First-principles data

[r2SCAN] Zr2InN MAX phase, under uniaxial strain of +1.5% in the [0001] direction, other dimensions fixed: DOS within ~0.2 eV of EF = 0.404 states/eV per atom, strain energy = 2.846 meV atom⁻¹, axial stress under uniaxial loading (tensile positive) = 3.345 GPa
[HSE06+D3(BJ)] AuAlSSe [Pm], at the lattice parameters of InAlSSe: DOS within ~0.2 eV of EF = 0.310 states/eV per atom
[optB88-vdW] Cu2HgSnSTe3 [Cm], at 3 GPa: DOS within ~0.2 eV of EF = 0.071 states/eV per atom
[r2SCAN] inverse Heusler Mn2RuSn: DOS within ~0.2 eV of EF = 0.304 states/eV per atom, average Fermi velocity = 5.086 10⁵ m/s, near-EF spin polarization = 75.63 %, highest spin magnetic moment among all atomic sites = 4.005 Bohr magnetons
[SCAN] Ag3Sn [Pmm2] (remark: doubtful: the k-mesh, or the interpolation on it, may be too coarse): DOS within ~0.2 eV of EF = 0.269 states/eV per atom
[r2SCAN] AgAuIn2 [P-3m1], on the lattice of PdAuIn2: DOS within ~0.2 eV of EF = 0.381 states/eV per atom, average Fermi velocity = 11.14 10⁵ m/s, Drude ħω_p (rms average over x, y and z) = 8.262 eV, unscreened plasma energy in the basal plane = 8.613 eV, intraband plasma frequency ωp (E ∥ c) = 7.510 eV, (ρλ)_avg over directions = 8.889 10⁻¹⁶ Ω m²
[rev-vdW-DF2] LaSn2Sb [P4/mmm]: DOS within ~0.2 eV of EF = 0.618 states/eV per atom
[PBEsol] Zr3C2 [P-3m1], biaxially strained by +1.5% in the (11-20) plane, cell otherwise fixed: DOS within ~0.2 eV of EF = 0.485 states/eV per atom, strain energy = 7.250 meV atom⁻¹, mean biaxial stress (tension positive) = 4.876 GPa
[vdW-DF3-opt2] ZrNiSb [P63mc]: DOS within ~0.2 eV of EF = 0.483 states/eV per atom
[rMS-RPBEl] Sr2Cu2HgO2Se2 [I4/mmm]: DOS within ~0.2 eV of EF = 0.057 states/eV per atom
[SG4] Zn3InO4 [I-42m]: DOS within ~0.2 eV of EF = 0.137 states/eV per atom
[LDA] Ca4AuCu [I422], +1% biaxial strain in the (001) plane: DOS within ~0.2 eV of EF = 0.752 states/eV per atom
[PBEsol] AlB2-type magnesium diboride, +1.5% [11-20] uniaxial strain: DOS within ~0.2 eV of EF = 0.235 states/eV per atom, average Fermi velocity = 8.384 10⁵ m/s, strain energy = 2.876 meV atom⁻¹, axial stress under uniaxial loading (tensile positive) = 6.194 GPa
[vdW-DF3-opt2] VMo2W3 [P4/mmm], at the lattice parameters of VNb2W3: DOS within ~0.2 eV of EF = 0.510 states/eV per atom
[PBEsol] TaMoCN [P-3m1]: DOS within ~0.2 eV of EF = 0.231 states/eV per atom, G_VRH = 231.2 GPa, polycrystalline Young's modulus (Hill) = 566.5 GPa, C11 = 572.3 GPa, C12 = 200.8 GPa, C13 = 194.2 GPa
[PBEsol] MoRhPt [I4mm]: DOS within ~0.2 eV of EF = 0.778 states/eV per atom, average Fermi velocity = 4.996 10⁵ m/s, G_VRH = 140.4 GPa, polycrystalline Young's modulus (Hill) = 361.8 GPa, C11 = 519.7 GPa, C12 = 115.6 GPa